DFT results

Fe2IrSi (R-3m)
functional: r²SCAN
formation enthalpy: -0.37 eV atom⁻¹

lithium hexafluorosilicate (#150)
functional: r²SCAN
formation enthalpy: -3.38 eV atom⁻¹
experimental value: formation enthalpy -688.9 kcal/mol, or -3.319 eV/atom (298 K)

VNS4 (#2)
functional: r²SCAN+rVV10
formation enthalpy: -0.54 eV atom⁻¹

LaNi2Ge (P63/mmc)
functional: r²SCAN
formation enthalpy: -0.56 eV atom⁻¹